Formula, Space group, Method, Result
BaPt6Al12, R-3m, r2SCAN, mean Ba Bader volume 26.3 Å3; mean Pt Bader volume 34.1 Å3; mean Al Bader volume 8.3 Å3
lanthanum gallium germanide La3GaGe, Pmmn, r2SCAN, volume per atom 29.3 Å^3/atom
vanadium molybdenum sulfide V3MoS8, Cm, r²SCAN+rVV10, rigidity modulus 33.4 GPa; E-modulus 82.7 GPa; Poisson's ratio ν 0.24; D_calc 3.98 g/cm3; bulk modulus under hydrostatic loading 38.0 GPa; universal anisotropy 5.0
magnesium cobalt nickel carbide MgCoNi2C, P4/mmm, r2SCAN, calculated Eg 0.00 eV
TlSbAs2O8, P-3, r2SCAN, effective hole mass parallel to the ab plane 4.0 mₑ; hole effective mass along c 4.3 mₑ
rubidium thallium technetium bromide RbTlTcBr6, C2/c, r²SCAN+rVV10, net spin moment 0.00 μB per atom
Ca4GeBr5, C2/m, r²SCAN+rVV10, mean Ca Bader volume 14.3 Å3; mean Ge Bader volume 42.5 Å3; mean Br Bader volume 41.2 Å3
RuICl2, Cmcm, r²SCAN+rVV10, calculated Eg 0.00 eV